First-principles data

* triclinic CaNiMoO₆ (space group P1̄, No. 2): r²SCAN+U ρ_calc 4.47 g/cm^3, energy relative to competing phases 72 meV/atom
* rhombohedral FePtInO₅ (space group R3m, No. 160): r²SCAN+U ρ_calc 7.80 g/cm^3, energy relative to competing phases 211 meV/atom